unsupported 8-cation-layer Hf0.5Zr0.5O2 (101) slab cleaved from the centrosymmetric orthorhombic Pbcn phase, indices in the a, b, c = 4.9, 5.7, 5.2 Å setting, Hf/Zr alternating plane by plane, after adsorption of 3 H2O per side per 41 Å² cell | r2SCAN+rVV10 (remark: not checked against measurements) | avg. bond length (cation layer no. 1 from the surface, top/bottom avg.) 2.082 Å | avg. bond length (cation layer no. 2 from the surface, top/bottom avg.) 2.088 Å | avg. bond length (cation layer no. 3 from the surface, top/bottom avg.) 2.090 Å | avg. bond length (cation layer no. 4 from the surface, top/bottom avg.) 2.091 Å